Computed values

When a pair made of a C substitutional on N and a S substitutional on N in wurtzite AlN (P6₃mc, hexagonal) (charge +1, spin 1/2, about Cs symmetry, nucleus: Al with 3 N at 1.88 to 1.90 Å and 1 C at 1.94 Å, 1.94 Å from the atom with the most spin, mean of 2 alike) is calculated with DFT-HSE06 (remark: the isotropic part lacks core polarization), the ²⁷Al Fermi contact coupling A_iso is -27.0 MHz and the b(²⁷Al) = (A_∥ − A_iso)/2 is 0.44 MHz.

We ran DD-PBE0 on HSE06 geometries on a pair made of a Hf substitutional on Al and the Al vacancy in α-Al₂O₃ (R-3c, rhombohedral) (charge -1, spin 1/2, about C1 symmetry, nucleus: Al with 6 O at 1.84 to 1.99 Å, 1.99 Å from the atom with the most spin) (remark: the isotropic part lacks core polarization) and found that its ²⁷Al Fermi contact coupling A_iso is -12.1 MHz and its b(²⁷Al) = (A_∥ − A_iso)/2 is 1.05 MHz.